Computed values

With r2SCAN+rVV10, we obtain for amorphous Ge20As49S31 (at.%) (remark: a learned potential made the glass) a mass per unit volume of 3.984 g/cc, a Young's modulus of elasticity of 25.2 GPa, a mean coordination number of 2.88, an average bond length d_avg of 2.391 angstrom and an energy of formation ΔE_f of -0.0357 eV per atom.
Calculations on amorphous Si70B30 oxynitride with 22% N with r2SCAN+rVV10 (remark: a learned potential made the glass) yield a mass per unit volume of 2.262 g/cc, a Young's modulus of elasticity of 75.8 GPa, a mean cationic coordination number ⟨CN⟩ of 3.67, an average bond length d_avg of 1.590 angstrom and an energy of formation ΔE_f of -2.36 eV per atom.